orthorhombic Rb<sub>5</sub>NdO<sub>4</sub> (space group Pmmn, No. 59), oxygen vacancy by the study of a defect (r²SCAN, against HSE06's band edges) -> energy to form one oxygen vacancy in the most reducing (O-poor) limit, with the Fermi level at the centre of the band gap 1.13 eV